We ran HSE on BaHfO8Sb2 [C2/m, #12] (-0.75% biaxial strain in the (001) plane) and found that its calculated band gap is 4.4 eV.
When CdHgSeTe [R3m, #160] (on the lattice of HgZnSeTe) is calculated with GGA-PBEsol, the calculated band gap is 0.0 eV.
We ran HSE06+D3 on C16H8N2 [P-1, #2] and found that its calculated band gap is 2.2 eV.
We ran HSE on AsBa4Hg2P3 [P1, #1] (Cm order with 31% unlike pairs) and found that its calculated band gap is 0.9 eV.
When NbPt3S8 [P-3m1, #164] (+2.4% biaxial strain in the (0001) plane) is calculated with rev-vdW-DF2, the calculated band gap is 0.0 eV.
We ran TM on ordered Sc1.5Ga0.5N [P6_3/mmc, #194] and found that its calculated band gap is 0.0 eV.
We ran HSE on Co5Ge4Ni [Pm, #6] and found that its calculated band gap is 0.0 eV.
When SrSnO3 (strontium stannate) [Imma, #74] (+2% biaxial strain in the (100) plane, other dimensions held) is calculated with HSE, the calculated band gap is 3.0 eV. Experimentally, SrSnO3 (Pnma) has an optical gap of 3.88 eV (298 K, direct allowed transition, undoped, UV-visible absorption).
We ran DFT-LDA on BeS4Zn3 [P-43m, #215] and found that its calculated band gap is 2.9 eV.
When NbTiMoS6 [P3m1] is calculated with HSE, the calculated band gap is 0.0 eV.
When Ge2PtSr [R-3m, #166] is calculated with HSE, the calculated band gap is 0.0 eV.
We ran r²SCAN+D3(BJ) on Ag6Au [R-3m, #166] (at 10 GPa) and found that its calculated band gap is 0.0 eV.
We ran HISS on CuNiO2 [Pmmm] (+1% uniaxial strain along [010]) and found that its calculated band gap is 0.0 eV. In experiments on CuNiO2 (phase not stated), the band gap is 2.4 eV (sol-gel film on p-Si).
When Ba3C [Cmme, #67] (on the lattice of Ba3O) is calculated with HSEsol+SOC, the calculated band gap is 0.0 eV.
When CS2 (carbon disulfide) [Pa-3, #205] (+1.6% biaxial strain in the (001) plane, other dimensions held) is calculated with HSE06+D3, the calculated band gap is 4.5 eV.
When MgZnPt6 [Fm-3m] (-2.4% biaxial strain in the (111) plane) is calculated with HISS, the calculated band gap is 0.0 eV.
We ran evGW0@r²SCAN on Pb4CdS3Se2 [I4/mmm] (+2.4% uniaxial strain along [001]) and found that its calculated band gap is 1.0 eV.
When alpha-tungsten trioxide [P4/ncc, #130] (+1.5% uniaxial strain along [001], other dimensions held) is calculated with HSE, the calculated band gap is 2.2 eV. Experimentally, WO3 (P21/c) has a band gap of 2.7 eV (n-type).
We ran vdW-DF-C09 on RuCrP2 [Pmc21] and found that its calculated band gap is 0.0 eV.
We ran AM05+SOC on Fe3V [I4/mmm, #139] (remark: doubtful) and found that its calculated band gap is 0.0 eV.
We ran HSE on TiTaFeCo [F-43m] (remark: doubtful) and found that its calculated band gap is 0.0 eV.
When Lu6O12Ta [R-3, #148] is calculated with r²SCAN, the calculated band gap is 0.0 eV.
We ran GGA-PBEsol on Co2LuNi [P4/mmm, #123] and found that its calculated band gap is 0.0 eV.
We ran HSE on AsBCaO5 [P3_121, #152] (on the lattice of CaBPO5) and found that its calculated band gap is 5.3 eV.
When C18H8N4O2 [C2/m, #12] (+2% uniaxial strain along [100], other dimensions held) is calculated with HSE06+D3(BJ), the calculated band gap is 2.9 eV.
When Co7Ru [I4/mmm, #139] is calculated with PBEsol+DMFT, the calculated band gap is 0.0 eV.
We ran GGA-PBEsol on In3S2SeTe [P1, #1] and found that its calculated band gap is 0.0 eV.
When Li2HgSnS2Te2 [C2] is calculated with r²SCAN, the calculated band gap is 1.4 eV.
We ran N12 on Ir2Pb [Pnma] (on the lattice of Ir2Sn) and found that its calculated band gap is 0.0 eV.
We ran GGA-PBEsol on Al3CuLiNiZr3 [P-62c, #190] (at 6 GPa) and found that its calculated band gap is 0.0 eV.
We ran r²SCAN on PdPt7 [Fm-3m, #225] (at 12 GPa) and found that its calculated band gap is 0.0 eV.
We ran AM05 on Sc3Ir4Zn [R-3m] and found that its calculated band gap is 0.0 eV.